{"compound": "rutile GeO2", "space_group": "P42/mnm", "system": "Ni on Ge's site, charge -2, spin 1, about D2h symmetry, nucleus: O with 2 Ge at 1.80 Å and 1 Ni at 2.00 Å, 2.0 Å from the atom with the most spin, mean of 2 alike", "method": "r2SCAN on HSE06 geometries", "remark": "in a test radical the isotropic part was over 25% off the all-electron value", "¹⁷O Fermi contact term [MHz]": -38.1, "anisotropic ¹⁷O hyperfine coupling constant b (A∥ = a + 2b) [MHz]": -3.62}
{"compound": "orthorhombic Ni2Si", "space_group": "Pnma", "system": "bound S–vacancy pair, with the vacancy on the Ni site,, energetically preferred site on the Ni sublattice", "method": "RPBE on rescaled r2SCAN geometries", "remark": "not checked against measurements; the small cell strains the interstitial, raising its energy; includes the vacancy's move to another kind of site", "base-10 logarithm of the number of vacancies per host atom needed to bind half of the sulfur atoms at 100 °C": -27.2, "base-10 logarithm of the number of vacancies per host atom needed to bind half of the sulfur atoms at 400 °C": -15.3, "base-10 logarithm of the number of vacancies per host atom needed to bind half of the sulfur atoms at 800 °C": -9.7}
{"compound": "gaseous Sc(SMe)3", "system": "name: tris(methanethiolato)scandium", "method": "binary-encounter-Bethe (BEB) theory on Hartree-Fock orbitals with an ωB97M-V threshold", "remark": "not checked against measurements", "total electron-impact ionization cross section at 10 eV [Å²]": 0.798, "total electron-impact ionization cross section at 12 eV [Å²]": 2.75, "total electron-impact ionization cross section at 15 eV [Å²]": 6.00, "total electron-impact ionization cross section at 20 eV [Å²]": 11.4, "total electron-impact ionization cross section at 30 eV [Å²]": 18.3, "total electron-impact ionization cross section at 50 eV [Å²]": 23.3}
{"compound": "hydroxylated wurtzite-structure ZnO(10-10) slab with 3.0 on-top OH, 3.0 bridging OH and 3.0 H2O per nm²", "system": "reaction O-H* + BCl3 → O-BCl2* + HCl (first ligand exchange), periodic surface cell, 1.34 nm²", "method": "HSE06-D3(BJ)//r2SCAN+rVV10", "remark": "r2SCAN+rVV10 missed its lab check on barriers; other bonds change too; the products lie above the transition state; the saddle covers only part of the step", "activation barrier from the adsorbed state [eV]": 0.51, "transition-state energy relative to the separated reactants [eV]": -1.46}
{"compound": "Cu2O", "space_group": "Pn-3m", "system": "Cl on O's site next to a vacancy of O, in its lowest form at each charge", "method": "DD-r2SCAN", "remark": "not checked against measurements", "lowest principal value of the defect elastic dipole, q = -1, Fermi energy at the valence-band maximum (expansion positive) [eV]": -14.9, "P_2 (principal elastic dipole components ordered P_1 ≤ P_2 ≤ P_3, positive = expansive), q = -1, E_F = E_VBM [eV]": -11.0, "most positive principal value of the elastic dipole tensor for charge state -1, Fermi level pinned at the VBM (positive for an expansive defect) [eV]": -4.2}
{"compound": "VN", "space_group": "P-6m2", "system": "Fe migration by the vacancy mechanism, on N's site, paired with a vacancy of N", "method": "r2SCAN", "remark": "this method missed its lab check; an upper bound", "activation energy for diffusion with a frozen-in vacancy concentration [eV]": 1.92}
{"compound": "bare (111)-oriented Cu", "system": "band of the rock of CH3 bonded to Si (the highest in wavenumber of 3 such; 3 modes per cell) at the reacting site after the step SiMe3(NMe2) → SiMe3* + NMe2*, supercell cross-section 0.9 nm²", "method": "r2SCAN+rVV10", "remark": "not checked against measurements; the product may have lower forms", "IR band intensity per simulation cell (electric field along the surface normal) [km/mol]": 41}
{"compound": "cubic ordered Mg0.75Cd0.25Te", "space_group": "P-43m", "system": "Rh_Mg defect, alloy with ordered site occupancies", "method": "HSE06", "upper limit of the stable charge-state range [e]": 1, "lowest stable net charge [e]": -1}
{"compound": "amorphous Ga-Zn-O with Ga:Zn = 5:1", "system": "O atom (neighbours Ga at 1.86 Å (which has 4 O), Ga at 1.90 Å (4 O), Ga at 1.94 Å (3 O); 2.88 Å from the defect) at an O vacancy with one H 2.2 Å away (charge -1; as H on metal; the missing O was bonded to 2 Ga and 1 Zn; the metals nearest to the vacant site are Ga at 1.6 Å, Ga at 1.7 Å, Zn at 2.4 Å, Ga at 3.0 Å and Ga at 3.1 Å)", "method": "LAK ΔSCF on r2SCAN geometries", "remark": "not checked against measurements; a learned potential made the glass; metals trap two of the electrons; without the cell's charged background, about 0.2 eV higher per unit of positive charge", "oxygen 1s core-level binding energy minus its mean value in the film without defects [eV]": 0.45}
{"compound": "gaseous Cu(nacnac)(C2H4)", "system": "name: (N,N'-dimethyl-2,4-pentanediiminato)(ethylene)copper", "method": "ωB97X-D3(BJ)", "E_ZPE [eV]": 6.797}
{"compound": "In_2 cluster on the clean GaAs(110) surface", "system": "lowest-energy isomer identified, without surface reaction", "method": "r2SCAN+rVV10", "remark": "this method missed its lab check; the flat form isn't level", "average adatom–adatom binding energy per atom of the cluster, isolated-adatom reference (positive = attractive) [eV]": 0.13, "detachment energy of one atom to an isolated adatom [eV]": 0.25, "E_b = (E_slab + n E_atom − E_cluster/slab)/n [eV]": 2.20}
{"compound": "amorphous InGaZnO4 (cooled at 3 K/ps)", "system": "O atom (bonded to 1 In, 1 Ga and 1 Zn; 3.51 Å from the defect) at interstitial H (charge -1; as a hydroxyl; nearest metals Zn at 2.5 Å, In at 2.5 Å, Zn at 2.5 Å, In at 2.6 Å and Zn at 2.6 Å)", "method": "HSE06 on r2SCAN geometries", "remark": "such values missed their lab check; a learned potential made the glass; it may ionize in a larger cell; metals trap two of the electrons, and in HSE06 such forms are almost never as stable as charge +1; includes a lasting rearrangement of the glass", "¹⁷O QCC (C_Q) [MHz]": 5.69}
{"compound": "C", "space_group": "Fd-3m", "system": "Li on C's site, charge 0, spin 3/2, about C3v symmetry, nucleus: C with 3 C at 1.48 Å and 1 Li at 1.74 Å, with the most spin", "method": "PBEsol on HSE06 geometries", "A_iso(¹³C) [MHz]": 17.6, "b(¹³C) (where A∥ = a + 2b) [MHz]": 18.7, "net unpaired spin inside the atomic Voronoi polyhedron [electrons]": 0.447}
{"compound": "cubic Ir", "space_group": "Fm-3m", "system": "brittle cleavage along a (111) sheet of Cu solutes occupying Ir lattice sites, Γ_Cu = 3.91 nm⁻² (1 per 4 primitive 2D cells), cell charge q = 0, cleaved between atomic planes spaced by 2.22 Å", "method": "r2SCAN+rVV10 on r2SCAN geometries", "remark": "not checked against measurements", "ideal work of separation to form two relaxed surfaces [J m⁻²]": 5.75}
{"compound": "Zn4SeS3", "space_group": "P-43m", "system": "Bi on Zn's site, an ordered alloy", "method": "r2SCAN", "r_min(Bi–S), charge state q = 0 [angstrom]": 2.67, "bismuth displacement from the lattice site in the 0 charge state [angstrom]": 0.61, "r_min(Bi–S), charge state q = -1 [angstrom]": 2.71, "bismuth displacement from the lattice site in the -1 charge state [angstrom]": 0.73}
{"compound": "gas-phase reaction B(CH3)2(NH2) + NH3 → B(CH3)(NH2)2 + CH4", "method": "transition-state theory with Eckart tunneling on CCSD(T)//ωB97X-D3(BJ)", "remark": "the same calculation in ωB97M-V missed its lab check on rates", "log10 of the bimolecular rate constant in cm³/(molecule·s) at 100 °C (high-pressure limit)": -37.5, "log10 of the bimolecular rate constant in cm³/(molecule·s) at 200 °C (high-pressure limit)": -32.6, "log10 of the bimolecular rate constant in cm³/(molecule·s) at 300 °C (high-pressure limit)": -29.2, "log10 of the bimolecular rate constant in cm³/(molecule·s) at 400 °C (high-pressure limit)": -26.7}
{"compound": "B2H6 adsorbed on a free monolayer of WSe2", "system": "coverage 0.66 per nm², intact", "method": "RPBE-D3//r2SCAN+rVV10", "remark": "not checked against measurements", "electronic adsorption energy ΔE_ads, exothermic negative [eV]": -0.28}
{"compound": "amorphous In-Zn oxide (In:Zn = 1:1)", "system": "O atom (neighbours Zn at 1.92 Å (which has 4 O), In at 2.09 Å (6 O), In at 2.13 Å (5 O)), defect-free, quenched sample 7, 1 eV broadening, energy scale calibrated to ZnO's measured peak", "method": "r2SCAN with half a core hole", "remark": "not checked against measurements; a learned potential made the glass", "X-ray absorption cross-section σ at O K-edge peak 1 of 5 [Mb]": 0.94, "O K-edge XANES peak height (absolute cross section, 2nd of 5 peaks) [Mb]": 0.81, "oxygen K-edge X-ray absorption cross section at peak 3 of 5 [Mb]": 0.83, "peak absorption cross section σ_peak at the oxygen K edge (4th peak out of 5) [Mb]": 0.59, "peak absorption cross section σ_peak at the oxygen K edge (5th peak out of 5) [Mb]": 0.44}
{"compound": "Rh atom inserted into amorphous Zr2Al2O7", "system": "total cell charge 0, mean over cells of the lowest-energy site", "method": "DD-PBE0 on r2SCAN geometries", "remark": "not checked against measurements; a learned potential made the glass", "solution energy with a gas-phase Rh atom as reference [eV]": -1.65}
{"compound": "3C-SiC", "space_group": "F-43m", "system": "Zn_Si defect, total magnetic moment 1 μB for q = -1 and 0 μB for q = -2", "method": "DD-r2SCAN + one-dimensional multiphonon theory with HSE06 coupling", "remark": "such values missed their lab check badly, and real capture can be far faster", "direct MPE electron capture cross section at 300 K (initial charge -1) [cm²]": 8.2e-20}
{"compound": "B-for-Mo substitution in amorphous Mo2C", "system": "site-averaged", "method": "r2SCAN", "remark": "not checked against measurements; a learned potential made the glass; some hops differ from the host atom's; only 2 sites gave a value; sites were chosen for an easy hop of the host's atom", "E_b(solute–V_Mo), neighbouring pair, positive for attraction [eV]": 0.18, "ΔE_a vs Mo self-diffusion, vacancy hop (barrier difference − binding) [eV]": 0.12}
{"compound": "Si-C bond breaking in SiF3-CH=CH2 by OH⁻ in aqueous solution, modelling a low-k film as deposited or plasma-exposed", "system": "with 3 extra explicit water molecules and 1 M etchant, via an associative route", "method": "LC-ωPBE-D3(BJ)/SMD//B3LYP-D4", "remark": "this method missed its lab check", "ΔG of the reactant complex vs. separated reactants (25 °C) [kJ/mol]": 35.5, "relative Gibbs energy of intermediate 1 (adduct, 25 °C, separated reactants = 0) [kJ/mol]": -57.4, "ΔG(separated reactants → transition state 2) for forming the Si–O bond at 25 °C [kJ/mol]": -14.1, "relative free energy at 25 °C of the adduct formed as the second intermediate, with the sum of the isolated reactants set to zero [kJ/mol]": -15.5, "ΔG of TS3 relative to separated reactants (Si–C bond breaking, H transfer, 25 °C) [kJ/mol]": 72.6, "free energy of the product complex with respect to the isolated reactants at 25 °C [kJ/mol]": -149.0}
{"compound": "α-cristobalite SiO2(101) with 4.9 Q³ silanols/nm²", "system": "surface O atom (bonded to H and Si, and to Mn of the adsorbate; level with the adsorbate-free surface's top heavy atom) beside the adsorbed product of the step O-Mn(EtCp)* + H2O → O-Mn(OH)* + EtCpH (earlier: Mn(EtCp)2 binds at O-H and loses EtCp as EtCpH), surface coverage 0.61 nm⁻²", "method": "r2SCAN on r2SCAN+rVV10 geometries", "remark": "the product may have lower forms", "O Bader charge (ground state) [e]": -1.46, "Bader charge on core-ionised O, counting the hole's positive charge [e]": -0.86}
{"compound": "aqueous cleavage of the Si-H bond of SiH-H on an edge of a ten-atom cage cut from silicon and capped with H, as on a (100) face (a cluster model of silicon) by water (helped by H3PO4)", "system": "with 3 extra water molecules treated explicitly, 1 mol L⁻¹ etchant, direct pathway involving no adduct", "method": "LC-ωPBE-D3(BJ)/SMD//B3LYP-D4", "remark": "this method missed its lab check; the change with temperature is unreliable", "base-10 logarithm of the per-bond Eyring rate in s⁻¹ at 80 °C and an etchant concentration of 1 mol L⁻¹": -8.7, "base-10 logarithm of the per-bond Eyring rate in s⁻¹ at 160 °C and an etchant concentration of 1 mol L⁻¹": -6.7}